Computed values

[HSE06 ΔSCF on r²SCAN+rVV10 geometries] clean amorphous Al₂O₃ surface, F atom (in CF; bonded to C) of reacted CF2 (split into CF (on Al and O) and F (on Al)), adsorbed at a surface density of 0.90 × 10¹⁴ per cm² (remark: its lab check passed, but had no case like this; one small patch, and a learned potential made the glass; other products may be lower): F 1s BE (vs. E_vac of the adsorbate-free surface, one-point calibration to experiment) = 693.32 eV
[HSE06 ΔSCF on r²SCAN+rVV10 geometries] amorphous HfO₂ with 6.7 F atoms/nm², F atom (bonded to Hf of the surface) of reacted HF (split into F (on Hf) and H (on O)), adsorbed at a surface density of 0.84 × 10¹⁴ per cm² (remark: its lab check passed, but had no case like this; one small patch, and a learned potential made the glass; the surface is metastable, as it has a lower form; other products may be lower): F 1s BE (vs. E_vac of the adsorbate-free surface, one-point calibration to experiment) = 689.34 eV
[HSE06 ΔSCF on r²SCAN+rVV10 geometries] Si(100)-(2×1), with one Cl on each dimer atom, F atom (in F5Ta; bonded to Ta; F-Ta 1.83 Å) of reacted TaF5 (turned into ClF5Ta (with Cl from the slab, on Si)), coverage 0.85 per nm² (remark: its lab check passed, but had no case like this; other products may be lower): F 1s BE (vs. E_vac of the adsorbate-free surface, one-point calibration to experiment) = 691.91 eV
[PBEsol ΔSCF on r²SCAN+rVV10 geometries] (101)-oriented α-cristobalite SiO₂ with a single-silanol surface concentration of 4.9 × 10¹⁴ cm⁻², F atom (in a molecule with no bond to the surface; bonded to Br; accepting 2 H bonds from O; one of 2 alike) of intact adsorbed BrF3, adsorbed at a surface density of 0.61 × 10¹⁴ per cm² (remark: its lab check passed, but had no case like this): F 1s BE (vs. E_vac of the adsorbate-free surface, one-point calibration to experiment) = 690.78 eV
[PBEsol ΔSCF on r²SCAN+rVV10 geometries] hydroxylated m-ZrO₂(1̄11) slab with 4.5 bridge-bonded OH per nm² of surface, F atom (in CF; bonded to C) of reacted CF2 (split into CHFO (with OH from the slab, on Zr) and F (on Zr)), adsorbed at a surface density of 0.75 × 10¹⁴ per cm² (remark: its lab check passed, but had no case like this; other products may be lower; less sure, as electrons probably drifted into a level that the hole pulls down): F 1s BE (vs. E_vac of the adsorbate-free surface, one-point calibration to experiment) = 693.35 eV
[PBEsol ΔSCF on r²SCAN+rVV10 geometries] fluorinated anatase TiO2(101), with 5.2 terminal F and 5.2 bridging F per nm², surface F atom (bonded to Ti, and to Mo of the adsorbate; level with the adsorbate-free surface's top heavy atom) beside reacted MoO2Cl2 (turned into Cl2FMoO2 (with F from the slab, on F and Ti)), coverage 0.86 per nm² (remark: its lab check passed, but had no case like this; other products may be lower): F 1s BE (vs. E_vac of the adsorbate-free surface, one-point calibration to experiment) = 691.24 eV
[r²SCAN ΔSCF on r²SCAN+rVV10 geometries] bare Al(111), F atom (bonded to Al of the surface; one of 3 alike) of reacted SF6 (split into F3S (with no bond to the surface) and 3 × F (on Al)), coverage 0.91 per nm² (remark: its lab check passed, but had no case like this; other products may be lower): EB(F 1s) (EF = 0, calibrated to one experimental line) = 683.87 eV
[HSE06 ΔSCF on r²SCAN+rVV10 geometries] AlN(0001), with three F for every four top Al atoms, surface F atom (bonded to Al; 0.1 Å below the adsorbate-free surface's top heavy atom; one of 5 alike) beside intact adsorbed pyridine, coverage 1.00 per nm² (remark: its lab check passed, but had no case like this; the slab has an unscreened polarization field; the slab's own field lowers the top's lines by roughly 0.55 eV against the substrate's; a bond of the surface opens): F 1s BE (vs. E_vac of the adsorbate-free surface, one-point calibration to experiment) = 690.14 eV